Simulation summary

* orthorhombic In$_2$GaP$_2$As [Immm], at 10 GPa: PBEsol density of states within about 0.2 eV of the Fermi level 0.459 states/eV per atom
* cubic HfNi$_4$Li [F$\bar{4}$3m]: PBEsol density of states within about 0.2 eV of the Fermi level 0.862 states/eV per atom, shear modulus (Hill average) 82.05 GPa, Young's modulus (Hill average) 212.0 GPa, elastic constant C11 257.1 GPa, elastic constant C12 126.5 GPa, elastic constant C44 95.58 GPa
* tetragonal ZrGaMg$_2$ [I4/mmm]: vdW-DF2 density of states within about 0.2 eV of the Fermi level 0.980 states/eV per atom, mean Fermi velocity 3.245 10⁵ m/s
* orthorhombic LuGe$_3$ [Cmcm], on the lattice of TiGe3: r2SCAN density of states within about 0.2 eV of the Fermi level 0.275 states/eV per atom, shear modulus (Hill average) 85.71 GPa, Young's modulus (Hill average) 216.5 GPa, Poisson's ratio (Hill average) 0.263, longitudinal speed of sound in a polycrystal 5.234 km/s, transverse speed of sound in a polycrystal 2.968 km/s